Computed values

| Crystal | Symmetry | Case | Theory | Remark | Result |
|---|---|---|---|---|---|
| ordered In0.5Ga0.5As | Pmm2 | neutral In on the As site (In_As) (next to 4 Ga), 24-atom host supercell, chemical potentials taken from the elemental phases | BEEF-vdW | doubtful: it includes the strain energy of another functional's geometry | defect formation enthalpy ΔHf 2.29 eV |
| Nb2TaHf3C6 | C2/m | (010) surface, film thickness 4.8 Å | BEEF-vdW | - | electronic DOS in a window of about ±0.2 eV centered on the Fermi energy 0.545 states/eV per atom |
| PtGdP | - | slab model of the (11-20) surface, ≈10-Å-thick layer | r2SCAN meta-GGA | - | WF 3.94 eV |
| Mg4La3 | I4/mmm | (001) surface, 16.5 Å film | r2SCAN meta-GGA | - | γ_surf 0.85 J/m² |
| InMoNb14 | P4/mmm | neutral Nb vacancy defect (Vac_Nb) (site 1 of 5), 32-atom host supercell, chemical potentials taken from the elemental phases | r2SCAN meta-GGA | - | defect formation enthalpy ΔHf 2.47 eV |
| AlPd2Sr | R-3m | - | optPBE-vdW | doubtful: it includes the strain energy of another functional's geometry | ΔHf -0.78 eV per atom |
| Ti2ZrSiO8 | Cmmm | - | r2SCAN meta-GGA | - | V/N 10.3 A^3/atom |
| Co2Se2BrCl | P-1 | - | r2SCAN+rVV10 | - | K0 38 GPa |